First-principles data

A neutral C vacancy in Sc₂BC₂ (I4/mmm) (25 atoms per supercell, pure elements as reference) was studied in GGA-PBEsol, where its ΔEf equals 1.67 eV.
Within GGA-PBEsol, a neutral B vacancy in Cu₄BN₂Cl (P4/mmm) (32 atoms per supercell, pure elements as reference) is found to have a ΔEf of 1.14 eV.
A neutral native Si interstitial in CaF2-type CoSi₂ (supercell of 24 atoms, under cobalt-rich conditions) was studied in GGA-PBE (remark: doubtful: it includes the strain energy of another functional's geometry), where its ΔEf equals 3.24 eV.
Neutral interstitial Cu in ordered Si₀.₅Ge₀.₅ (Cm) (supercell of 30 atoms, under silicon-rich conditions) was studied in GGA-PBE (remark: doubtful: it includes the strain energy of another functional's geometry), where its ΔEf equals 1.69 eV.
Within SevenNet-0 (machine-learned potential), a neutral Al vacancy (site 2 of 4) in Al₄GaAs₄Sb (Cm) (30 atoms per supercell, pure elements as reference) is found to have a ΔEf of 2.14 eV.
A neutral S vacancy (site 1 of 4) in ordered Cd₀.₂₅Zn₀.₇₅S (P3m1) (32 atoms per supercell, pure elements as reference) was studied in GGA-PBE (remark: doubtful: it includes the strain energy of another functional's geometry), where its ΔEf equals 3.28 eV.
A neutral N vacancy in willemite-II Si₃N₄ (supercell of 28 atoms, under silicon-rich conditions) was studied in GGA-PBEsol, where its ΔEf equals 3.37 eV.
A neutral In-on-As antisite defect (next to 2 Al and 2 In) in InAl₃Sb₂As₂ (Pmm2) (32 atoms per supercell, pure elements as reference) was studied in GGA-PBEsol, where its ΔEf equals 2.14 eV.